Computed values

At the diffusion Monte Carlo on cohesion (with LDA's fixed nodes) level, RbAlSiTe₄ (I222) shows an atomisation energy per atom calculated with diffusion QMC of 3.35 eV/atom.
According to diffusion Monte Carlo on cohesion (with LDA's fixed nodes), zinc-blende beryllium selenide has an atomisation energy per atom calculated with diffusion QMC of 3.96 eV/atom. As measured, BeSe (F-43m) has a cohesive energy of 725 kJ/mol, or 3.76 eV per atom (heats of formation).
According to diffusion Monte Carlo on cohesion (with LDA's fixed nodes), TeSeO₄ (Cc) has an atomisation energy per atom calculated with diffusion QMC of 3.42 eV/atom.
At the diffusion Monte Carlo on cohesion (with LDA's fixed nodes) level, Ca₂Mg₇Al₃P₉ (P6₃) shows an atomisation energy per atom calculated with diffusion QMC of 3.47 eV/atom.
At the diffusion Monte Carlo on cohesion (with LDA's fixed nodes) level, SiSe2 (I-42d) shows an atomisation energy per atom calculated with diffusion QMC of 3.79 eV/atom. Measurements on SiSe2 (phase not stated) find a cohesive energy of 3.61 eV per atom (heats of formation).
According to diffusion Monte Carlo on cohesion (with LDA's fixed nodes), monoclinic calcium carbide-II has an atomisation energy per atom calculated with diffusion QMC of 5.88 eV/atom.
At the diffusion Monte Carlo on cohesion (with LDA's fixed nodes) level, scandium(III) sulfide (C2/m) shows an atomisation energy per atom calculated with diffusion QMC of 5.42 eV/atom. In experiments on Sc2S3 (Fddd), the cohesive energy is 5.71 eV per atom (heats of formation).
According to diffusion Monte Carlo on cohesion (with LDA's fixed nodes), β-boron oxide (Cmc2₁) has an atomisation energy per atom calculated with diffusion QMC of 6.71 eV/atom. In experiments on B2O3 (phase not stated), the cohesive energy is 6.18 eV per atom.
According to diffusion Monte Carlo on cohesion (with LDA's fixed nodes), SrBeI₄ (I4₁/a) has an atomisation energy per atom calculated with diffusion QMC of 3.04 eV/atom.
At the diffusion Monte Carlo on cohesion (with LDA's fixed nodes) level, calcite-type scandium borate shows an atomisation energy per atom calculated with diffusion QMC of 6.99 eV/atom.
According to diffusion Monte Carlo on cohesion (with LDA's fixed nodes), CuAl₂PN₄ (I4̄2m) has an atomisation energy per atom calculated with diffusion QMC of 5.07 eV/atom.
At the diffusion Monte Carlo on cohesion (with LDA's fixed nodes) level, KSiON (Ima2) shows an atomisation energy per atom calculated with diffusion QMC of 5.16 eV/atom.
At the diffusion Monte Carlo on cohesion (with LDA's fixed nodes) level, tellurium diiodide (P4₂/mnm) shows an atomisation energy per atom calculated with diffusion QMC of 1.62 eV/atom.
According to diffusion Monte Carlo on cohesion (with LDA's fixed nodes), Cs₄CI₃ (R3̄m) has an atomisation energy per atom calculated with diffusion QMC of 3.15 eV/atom.